Formula & Space group & System & Method & Surface energy [J/m²] \\
\hline
MgZrNi$_2$ & Fm-3m & (110) surface, 8.7 Å film & SevenNet-0 (machine-learned potential) & 1.23 \\